Computed values

crystal	symmetry	case	method	result
CrSbO4	Cmmm	-	r2SCAN+U	average on-site harmonic force constant for chromium 358 N/m; average on-site harmonic force constant for antimony 575 N/m; average on-site harmonic force constant for oxygen 262 N/m
KAlH4P4O14	P-1	valence-band holes	HSE06 + SOC	thermopower at room temperature for a doping level of 1e+18 cm⁻³ 736 μV/K; thermopower at room temperature for a doping level of 1e+19 cm⁻³ 538 μV/K; thermopower at room temperature for a doping level of 1e+20 cm⁻³ 341 μV/K; thermopower at room temperature for a doping level of 1e+21 cm⁻³ 149 μV/K